[r2SCAN with HSE06 band edges] tetragonal GeO2, F_{i} (remark: a lower state may be missing; a further charge may be stable): max. stable charge state q = 1 e, lowest stable charge state = -1 e
[RPBE//rev-vdW-DF2] reaction Ru(cymene)(tmm)* + O* → Ru(CH2C(CH)CH2)(cymene)* + OH* on Ru(0001), cymene: p-cymene, tmm: trimethylenemethane (remark: this method puts whole depositions too far uphill): ΔE of reaction with adsorbates at infinite separation = -2.21 eV
[PBE0-D3(BJ)//ωB97X-D3(BJ)] gas-phase dissociation SiCl3(NHtBu) → SiCl2(NHtBu) + Cl (remark: not checked against measurements): dissociation energy at 0 K = 4.63 eV
[r2SCAN with semicore states] amorphous In2O3, O atom (bonded to 3 In at 2.12 to 2.15 Å), no defects, quench #2 (remark: such values missed their lab check; a learned potential made the glass): C_Q (e²qQ/h) of ¹⁷O = 4.61 MHz
[r2SCAN+rVV10 with HSE06 band edges] Te-I, O_{Te} (remark: an unsure finite-size correction; a charge may not be stable; spin-orbit coupling matters here, and is left out; this method missed its lab check): (0/2-) thermodynamic transition level above the valence band edge = 0.46 eV, (0/2-) thermodynamic transition level below the conduction band edge = 0.15 eV
[PBEsol] perovskite-phase BaTiO3 with Zr occupying 2 of the Ti sites in 8 formula units, single SQS, relaxed to zero stress (remark: not checked against measurements): total energy minus the combined energy of 0.75 BaTiO3 and 0.25 BaZrO3, each in the perovskite structure = 21.0 meV per formula unit
[r2SCAN] cubic Cu (Fm-3m), extrinsic (extra-plane) stacking fault on (111) (remark: not checked against measurements): fault energy per unit area = 52.7 mJ/m², unrelaxed fault energy = 52.9 mJ/m²
[HSE06 on r2SCAN+rVV10 geometries] HfO2 (Pca2₁), (011) epitaxial film, in-plane biaxial strain -3% (remark: not checked against measurements): calculated electronic band gap = 6.1 eV
[r2SCAN+rVV10] polar orthorhombic (Pca21) Hf0.5Zr0.5O2 with Mg on 3.12% of the cation sites and compensating vacancies on 1.56% of the O sites, (111) film at -1% biaxial strain, one quasi-random Zr16Hf15MgO63 cell: Mg effective coordination number = 5.5, d_mean(Mg), bond length = 2.094 Å, Hf effective coordination number = 6.7, d_mean(Hf), bond length = 2.122 Å, Zr effective coordination number = 6.7, d_mean(Zr), bond length = 2.137 Å
[r2SCAN] wurtzite-structure AlN with an overall cation-site La fraction of 8.33% and the dopants filling adjacent cation layers along c in turn, fully relaxed Al44La4N48 supercell: longitudinal wave velocity along the c axis at constant electric displacement = 9.64 km/s
[r2SCAN + a Boltzmann size-effect model] CsCl-type CuSc, (111) surface orientation, in-plane transport direction orthogonal to [10-1], no grain boundaries, purely diffuse surface scattering (remark: not checked against measurements; its bulk resistivity comes from a calculation that missed its lab check): ρ_film (5 nm, 295 K) = 33.5 μΩ cm, ρ_film (10 nm, 295 K) = 27.7 μΩ cm, ρ_film (20 nm, 295 K) = 25.0 μΩ cm
[B2GP-PLYP-D3(BJ)//ωB97X-D3(BJ)] reaction GeFCl2(g) → GeFCl(g) + Cl(g) (remark: not checked against measurements): dissociation energy at 0 K = 1.77 eV
[binary-encounter-Bethe (BEB) theory on Hartree-Fock orbitals with an ωB97M-V threshold] gaseous Ru(CO)4(SMe2), name: tetracarbonyl(dimethyl sulfide)ruthenium (remark: not checked against measurements; Hartree-Fock's electronic state may differ from DFT's): total cross section for ionization by electron impact at 8 eV = 0.0645 Å², total cross section for ionization by electron impact at 10 eV = 0.626 Å², total cross section for ionization by electron impact at 12 eV = 1.43 Å², total cross section for ionization by electron impact at 15 eV = 3.01 Å², total cross section for ionization by electron impact at 20 eV = 6.83 Å², total cross section for ionization by electron impact at 30 eV = 14.3 Å²
[r2SCAN+rVV10 on rescaled rev-vdW-DF2 geometries] single P-for-Nb substitution 4.1 Å under the terminating Si plane of NbSi2(10-12), optimized geometry has P off its nominal site (remark: the same calculation in rev-vdW-DF2 missed its lab check on pure metals; metastable, as a structure with a displaced host atom lies lower): E_subst for P replacing Nb, with μ(P) = E(PH3, gas) − (3/2)E(H2, gas) and μ(Nb) = E(solid Nb) per atom = 4.11 eV
[PBEsol on r2SCAN+rVV10 geometries] perovskite phase of SrSnO3, orthorhombic Pnma film, (001) epitaxy, isotropic in-plane strain +1%, pseudocubic axes b ≥ a (remark: this method missed its lab check): ε∞ along a = 4.51, high-frequency dielectric constant along b = 4.51, high-frequency dielectric constant along c = 4.46
[HSE06] α-SnO (P4/nmm), N_{i}: nearest-neighbour distance dNN of N (neighbour: Sn), charge -1 = 1.97 Å